First-principles data

Q: What does DFT-HSE06 give for orthorhombic AgInSe₂(0 1 0) (slab thickness = 17.1 Å)?
A: The mean distance to the nearest neighbour is 2.585 Å, the distance between the film's outermost nuclei is 15.97 Å and the shortest distance between two atoms is 2.471 Å.

Task: estimate the DFT-r2SCAN result for hexagonal Ti₅In(10-10) [P-62m, no. 189] (slab thickness = 4.4 Å).
Answer: mean distance to the nearest neighbour 2.680 Å, distance between the film's outermost nuclei 2.642 Å and shortest distance between two atoms 2.608 Å

Q: What does DFT-r2SCAN give for tetragonal Hf₅NbRu₄(1 0 1) [P4/mmm, no. 123] (slab thickness = 12.6 Å)?
A: The mean distance to the nearest neighbour is 2.718 Å, the distance between the film's outermost nuclei is 11.95 Å and the shortest distance between two atoms is 2.560 Å.

Q: What does DFT-r2SCAN give for monoclinic Hf₂Nb₃TiC₆(1 1 0) [C2/m, no. 12] (slab thickness = 9.0 Å)?
A: The mean distance to the nearest neighbour is 2.108 Å, the distance between the film's outermost nuclei is 8.055 Å and the shortest distance between two atoms is 1.965 Å.

Task: estimate the DFT-r2SCAN result for rhombohedral RhNiSi₄(11-20) [R-3m, no. 166] (slab thickness = 7.8 Å).
Answer: mean distance to the nearest neighbour 2.358 Å, distance between the film's outermost nuclei 6.069 Å and shortest distance between two atoms 2.306 Å

Task: estimate the DFT-r2SCAN result for monoclinic Mg₂La₈In(0 0 1) [C2/m, no. 12] (slab thickness = 22.8 Å).
Answer: mean distance to the nearest neighbour 3.365 Å, distance between the film's outermost nuclei 21.38 Å and shortest distance between two atoms 3.244 Å

Task: estimate the r²SCAN+D3(BJ) result for a free-standing 2D crystal of monoclinic HfTeSe₄ [P2/m, no. 10] (1-layer).
Answer: mean distance to the nearest neighbour 2.701 Å, height between the outermost atoms 3.188 Å, lattice constant a 3.839 Å and lattice constant b 6.791 Å

Q: What does DFT-HSE06 give for rhombohedral MgZn₄S₄Te(11-20) [R3m, no. 160] (slab thickness = 7.9 Å)?
A: The mean distance to the nearest neighbour is 2.331 Å, the distance between the film's outermost nuclei is 7.181 Å and the shortest distance between two atoms is 2.256 Å.

Q: What does DFT-r2SCAN give for tetragonal LaPdAuGe₂(1 0 0) [P4/nmm, no. 129] (slab thickness = 4.4 Å)?
A: The mean distance to the nearest neighbour is 2.665 Å, the distance between the film's outermost nuclei is 2.383 Å and the shortest distance between two atoms is 2.503 Å.

Q: What does DFT-PBEsol give for a film, in (110) orientation, of YZr₂Ga (film thickness ~8 Å, plane indexed on the ordered lattice, Ti replacing the outermost Zr atoms)?
A: The mean distance to the nearest neighbour is 2.785 Å, the height between the outermost atoms is 7.279 Å and the distance from a replaced site to the nearest atom of the rest of the film is 2.572 Å.

Q: What does DFT-PBEsol give for a film, in (101) orientation, of CaCoSb₂ (film thickness ~8 Å, plane indexed on the ordered lattice, Bi replacing the outermost Sb atoms)?
A: The mean distance to the nearest neighbour is 2.681 Å, the height between the outermost atoms is 7.188 Å and the distance from a replaced site to the nearest atom of the rest of the film is 2.497 Å.

Q: What does DFT-r2SCAN give for tetragonal CaZrIr₂(1 1 0) [P4/mmm, no. 123] (slab thickness = 6.8 Å)?
A: The mean distance to the nearest neighbour is 2.796 Å, the distance between the film's outermost nuclei is 5.314 Å and the shortest distance between two atoms is 2.649 Å.

Task: estimate the DFT-r2SCAN result for tetragonal Ir₃Si(1 0 1) [I4/mcm, no. 140] (slab thickness = 6.6 Å).
Answer: mean distance to the nearest neighbour 2.413 Å, distance between the film's outermost nuclei 4.627 Å and shortest distance between two atoms 2.362 Å

Q: What does DFT-r2SCAN give for orthorhombic Ag₂S(0 0 1) [P2₁2₁2₁, no. 19] (slab thickness = 10.6 Å)?
A: The mean distance to the nearest neighbour is 2.512 Å, the distance between the film's outermost nuclei is 10.61 Å and the shortest distance between two atoms is 2.339 Å.

Q: What does DFT-r2SCAN give for the (100) surface of CrB-type ScSi [Cmcm] (5.9 Å film)?
A: The mean distance to the nearest neighbour is 2.555 Å, the distance between the film's outermost nuclei is 4.082 Å and the shortest distance between two atoms is 2.348 Å.

Q: What does DFT-HSE06 give for orthorhombic HgZn₄S₃Se₂(1 0 0) [Imm2, no. 44] (slab thickness = 5.9 Å)?
A: The mean distance to the nearest neighbour is 2.365 Å, the distance between the film's outermost nuclei is 4.361 Å and the shortest distance between two atoms is 2.292 Å.

Q: What does DFT-r2SCAN give for the (110) surface of RhPdZnAl [P4mm] (8.5 Å film)?
A: The mean distance to the nearest neighbour is 2.537 Å, the distance between the film's outermost nuclei is 6.559 Å and the shortest distance between two atoms is 2.465 Å.

Task: estimate the DFT-HSE06 result for the (100) surface of Sr2In2O5 [C2/m] (4.8 Å film).
Answer: mean distance to the nearest neighbour 2.229 Å, distance between the film's outermost nuclei 2.598 Å and shortest distance between two atoms 2.102 Å

Task: estimate the DFT-r2SCAN result for orthorhombic TaIr(1 0 0) [Pmma, no. 51] (slab thickness = 13.7 Å).
Answer: mean distance to the nearest neighbour 2.682 Å, distance between the film's outermost nuclei 11.63 Å and shortest distance between two atoms 2.642 Å

Task: estimate the DFT-r2SCAN result for the (10-11) surface of Rh3Sn4 [R-3m] (10.5 Å film).
Answer: mean distance to the nearest neighbour 2.641 Å, distance between the film's outermost nuclei 8.912 Å and shortest distance between two atoms 2.600 Å

Task: estimate the DFT-HSE06 result for rhombohedral CsScS₂(11-20) [R3m, no. 160] (slab thickness = 5.7 Å).
Answer: mean distance to the nearest neighbour 2.692 Å, distance between the film's outermost nuclei 5.388 Å and shortest distance between two atoms 2.401 Å

Task: estimate the DFT-HSE06 result for rhombohedral CdAl₄As₄Se(11-20) [R3m, no. 160] (slab thickness = 6.1 Å).
Answer: mean distance to the nearest neighbour 2.438 Å, distance between the film's outermost nuclei 4.627 Å and shortest distance between two atoms 2.342 Å

Q: What does DFT-r2SCAN give for tetragonal Mg₂IrSi₂(1 0 0) [P4/mbm, no. 127] (slab thickness = 12.4 Å)?
A: The mean distance to the nearest neighbour is 2.483 Å, the distance between the film's outermost nuclei is 11.25 Å and the shortest distance between two atoms is 2.307 Å.

Task: estimate the DFT-PBEsol result for monoclinic Na₂US₃(0 1 0) [C2/m, no. 12] (slab thickness = 5.9 Å).
Answer: mean distance to the nearest neighbour 2.620 Å, distance between the film's outermost nuclei 4.280 Å and shortest distance between two atoms 2.489 Å

Task: estimate the DFT-r2SCAN result for cubic LiZrRhSn(1 1 0) [F-43m, no. 216] (slab thickness = 6.8 Å).
Answer: mean distance to the nearest neighbour 2.673 Å, distance between the film's outermost nuclei 7.248 Å and shortest distance between two atoms 2.634 Å

Task: estimate the DFT-PBEsol result for rock-salt USb(0 0 1) (slab thickness = 9.1 Å).
Answer: mean distance to the nearest neighbour 2.983 Å, distance between the film's outermost nuclei 6.418 Å and shortest distance between two atoms 2.910 Å

Task: estimate the DFT-r2SCAN result for tetragonal SrPtGe₃(1 0 0) [I4mm, no. 107] (slab thickness = 4.5 Å).
Answer: mean distance to the nearest neighbour 2.657 Å, distance between the film's outermost nuclei 3.040 Å and shortest distance between two atoms 2.468 Å

Task: estimate the DFT-HSE06 result for orthorhombic LiO(0 1 0) [Pnma, no. 62] (slab thickness = 9.8 Å).
Answer: mean distance to the nearest neighbour 1.707 Å, distance between the film's outermost nuclei 9.200 Å and shortest distance between two atoms 1.477 Å

Task: estimate the DFT-PBEsol result for tetragonal MoMn₂Al(1 1 0) [P4/mmm, no. 123] (slab thickness = 8.3 Å).
Answer: mean distance to the nearest neighbour 2.474 Å, distance between the film's outermost nuclei 6.696 Å and shortest distance between two atoms 2.424 Å

Task: estimate the DFT-PBEsol result for the (111) surface of Co8N [Fm-3m] (4.1 Å film).
Answer: mean distance to the nearest neighbour 1.957 Å, distance between the film's outermost nuclei 2.029 Å and shortest distance between two atoms 1.830 Å

Task: estimate the r²SCAN+D3(BJ) result for a free-standing 2D crystal of rhombohedral ZnIn₂S₄ [R3m, no. 160] (1-layer).
Answer: mean distance to the nearest neighbour 2.410 Å, height between the outermost atoms 9.419 Å and lattice constant a 3.871 Å

Task: estimate the DFT-r2SCAN result for tetragonal Nb₂Ru₃Al(1 1 0) [P4/mmm, no. 123] (slab thickness = 8.8 Å).
Answer: mean distance to the nearest neighbour 2.593 Å, distance between the film's outermost nuclei 6.840 Å and shortest distance between two atoms 2.493 Å